At the r²SCAN level, the (001) surface of ScAg2Zn (Cmcm) (9.2 Å film) shows a work function of 4.2 eV.
According to r²SCAN, a substitutional bismuth impurity at the tin site (BiSn) in Sn3Co2RuSc3 (P-62m) (1/9 substitution) has a substitution energy of 0.3 eV.